{"formula": "C14H6CrO6S", "sg": "#2", "xc": "r2SCAN+rVV10", "effective mass of electrons at an angle of 3° to the crystallographic b axis [m0]": 4.5, "electron effective mass in a direction tilted 6 degrees from the a axis [m0]": 13}
{"formula": "Au2InAlTe4", "sg": "I-4", "xc": "r2SCAN+rVV10", "in-plane (ab) electron effective mass [m0]": 0.041, "electron effective mass along the c axis [m0]": 0.036}
{"formula": "SrICl", "sg": "#11", "xc": "r2SCAN+rVV10", "me* (17° from [001]) [m0]": 0.83, "electron effective mass along the b axis [m0]": 0.88, "electron effective mass m* along a direction tilted 17° from the reciprocal axis a* [m0]": 1.6}
{"formula": "BiAsO3", "sg": "P21/m", "xc": "r2SCAN+rVV10", "electron effective mass in a direction tilted 7 degrees from the a axis [m0]": 0.40, "electron effective mass along a direction 7° from the reciprocal axis c* [m0]": 0.69, "electron effective mass along the b axis [m0]": 1.5}